Simulation summary

With LAK on r2SCAN geometries, we obtain for an O atom (bonded to 1 In and 2 Zn; 3.42 Å from the defect) at an O vacancy (charge +2; the missing O was bonded to 2 In and 2 Zn; nearest metals Zn at 2.3 Å, In at 2.5 Å, Zn at 3.1 Å, Ga at 3.3 Å and In at 3.3 Å) in a-InGaZnO$_{4}$ (low density, 5.24 g/cc) (remark: such values missed their lab check; a learned potential made the glass) a ¹⁷O QCC (C_Q) of 5.00 MHz.